{"formula": "Al2BNAs2", "sg": "Cm", "xc": "hybrid DFT (HSE06)", "calculated band gap Eg [eV]": 0.7}